Calculated properties

Q: What does PBE give for Zn substituting for In in BInP2 (P-4m2) (1 in 8)?
A: The cell parameter a is 3.551 Å, the unit-cell parameter c is 5.600 Å, the average distance from the impurity site to the 4 nearest atoms is 2.367 Å and the volume change per atom is -2.176 %.

Task: estimate the r2SCAN result for tetragonal MgMn2O4 (I41/a) (remark: not the ground state).
Answer: cell parameter a 6.049 Å and unit-cell parameter c 8.248 Å

Q: What does PBEsol give for trigonal SnGeSi (P3m1)?
A: The cell parameter a is 4.172 Å and the unit-cell parameter c is 10.21 Å.

Q: What does LDA give for rhombohedral RbKBrI (R3m)?
A: The cell parameter a is 4.759 Å and the unit-cell parameter c is 23.49 Å.

Task: estimate the r2SCAN result for trigonal ordered Ge1.5Si1.5C (P3m1).
Answer: cell parameter a 3.543 Å and unit-cell parameter c 11.85 Å

Q: What does r2SCAN give for W incorporated on the Sb sublattice (WSb) in famatinite-type Cu3SbSe4 (1 in every 4 substituted)?
A: The cell parameter a is 5.653 Å, the unit-cell parameter c is 11.20 Å, the average distance from the impurity site to the 4 nearest atoms is 2.375 Å and the volume change per atom is -1.171 %.

Q: What does PBEsol give for trigonal Al2Co (P-3m1)?
A: The cell parameter a is 2.760 Å, the unit-cell parameter c is 6.057 Å, the volumetric mass density is 4.691 g/cm3, the average distance from each atom to its closest neighbor is 2.428 Å and the average distance from Co to its 6 nearest neighbors is 2.428 Å.

Q: What does PBE give for N substituting for O (site 4 of 4) in Ba2LaCu3O7 (Pmmm) (1 in 14)?
A: The cell parameter a is 3.859 Å, the unit-cell edge length b is 4.011 Å, the unit-cell parameter c is 11.95 Å, the average distance from the impurity site to the 2 nearest atoms is 1.902 Å and the volume change per atom is 0.043 %.

Task: estimate the PBE result for Si2GeO6 (C2).
Answer: cell parameter a 8.807 Å, unit-cell edge length b 5.005 Å and unit-cell parameter c 5.575 Å

Task: estimate the r2SCAN result for Pt substituting for Pd in ThPd2Si2 (I4/mmm) (1 in 10).
Answer: cell parameter a 4.220 Å, unit-cell parameter c 10.02 Å, average distance from the impurity site to the 4 nearest atoms 2.480 Å and volume change per atom 0.032 %

Q: What does PBEsol give for Pb incorporated on the Al sublattice (PbAl) in orthorhombic AlSb (Cmc21) (biaxial ε_∥ = +0.5% on (11-20), doping level 1/16)?
A: The cell parameter a is 4.383 Å, the unit-cell edge length b is 7.570 Å, the unit-cell parameter c is 7.196 Å, the average distance from the impurity site to the 4 nearest atoms is 2.942 Å and the volume change per atom is 1.125 %.

Task: estimate the r2SCAN result for rhombohedral YScIn2N4 (R-3m).
Answer: cell parameter a 3.339 Å and unit-cell parameter c 31.78 Å